HSE06 predicts that Co substituting for Ni in Hf3NiSi3 (space group C2/m) (1 in 6) (remark: doubtful: it includes the strain energy of another functional's geometry) has an energy of substitution of 0.8 eV.

r2SCAN+SOC predicts that hafnium on the scandium site in orthorhombic Sc2RhGa8 (space group Cmmm) (1 of 6 replaced) (remark: doubtful: it includes the strain energy of another functional's geometry) has an energy of substitution of 0.6 eV.

PBEsol predicts that cadmium on the antimony site in orthorhombic Sb2Te3 (space group Fdd2) (1 of 12 replaced) (remark: doubtful) has an energy of substitution of -0.2 eV.

TM gives cobalt on the platinum site (site 3 of 4) in monoclinic TiPt4Pd3Si8 (space group Pm) (1 of 8 replaced) (remark: doubtful: it includes the strain energy of another functional's geometry) an energy of substitution of 0.4 eV.

LDA gives lead on the thallium site in cubic Rb2NaTlF6 (space group Fm-3m) (1 of 4 replaced) (remark: doubtful: it includes the strain energy of another functional's geometry) an energy of substitution of -0.2 eV.

r²SCAN gives platinum on the molybdenum site (10-fold site) in monoclinic MoAl4 (space group Cm) (1 of 6 replaced) an energy of substitution of -0.9 eV.

PET-OMat-S (machine-learned potential) gives thallium on the aluminum site (site 1 of 2) in tetragonal ordered RhIn0.2Al0.8 (space group P4/mmm) (1 of 16 replaced) an energy of substitution of 3.5 eV.

vdW-DF-C09 gives magnesium on the silver site in tetragonal MoPd9Ag2 (space group P4/mmm) (1 of 4 replaced) (remark: doubtful: it includes the strain energy of another functional's geometry) an energy of substitution of -1.8 eV.

r²SCAN predicts that bismuth on the silicon site in tetragonal MgLaRhSi2 (space group I-4m2) (1 of 10 replaced) has an energy of substitution of 0.6 eV.

HSE06 predicts that gallium on the silicon site in orthorhombic ordered TaNiGe0.5Si0.5 (space group Pmc2_1) (1 of 4 replaced) (remark: doubtful: it includes the strain energy of another functional's geometry) has an energy of substitution of 1.2 eV.

HSE06 gives Sc substituting for In (4-fold site) in InTe (space group I4/mcm) (1 in 16) (remark: doubtful: it includes the strain energy of another functional's geometry) an energy of substitution of -2.0 eV.

MACE-MPA-0 (machine-learned potential) predicts that sodium on the strontium site (next to 8 Ag and 4 Zn) in orthorhombic Sr2Ag3Zn (space group Fmmm) (1 of 12 replaced) has an energy of substitution of 1.1 eV.

r²SCAN predicts that lithium on the magnesium site (4-fold site) in β′-Mg9Si5 (1 of 18 replaced) has an energy of substitution of 0.0 eV.

r²SCAN gives gold on the nickel site in trigonal TiNiAl2 (space group P3m1) (1 of 9 replaced) an energy of substitution of 0.3 eV.

MS-B86bl predicts that In substituting for Ga in SrGaSi (space group P-6m2) (1 in 8) (remark: doubtful: it includes the strain energy of another functional's geometry) has an energy of substitution of 0.5 eV.

r2SCAN+rVV10 gives mercury on the aluminum site in tetragonal HfNb2Al2 (space group P4/mbm) (1 of 12 replaced) an energy of substitution of 1.7 eV.